{"formula": "InGaZnO4 in the amorphous phase", "case": "O atom (bonded to 2 In and 1 Ga; 3.20 Å from the defect) at interstitial H (charge -1; as H on metal; nearest metals Ga at 1.8 Å, In at 1.9 Å, Ga at 2.7 Å, Zn at 3.0 Å and In at 3.1 Å)", "xc": "LAK on r²SCAN geometries", "remark": "such values missed their lab check; a learned potential made the glass; usually not the lowest form at this charge", "¹⁷O QCC (C_Q) [MHz]": 5.74}